Computed values

Crystal, System, Functional, Remark, log10 of an upper bound on the total one-step unimolecular decomposition rate in s⁻¹ at 200 °C, log10 of an upper bound on the total one-step unimolecular decomposition rate in s⁻¹ at 300 °C
gaseous RuH2(PF3)4, 10 Pa in 100 Pa of N2, unimolecular rate theory on CCSD(T)//PBE0-D3(BJ), the same calculation in ωB97M-V missed its lab check on main-group rates, -1.1, 2.2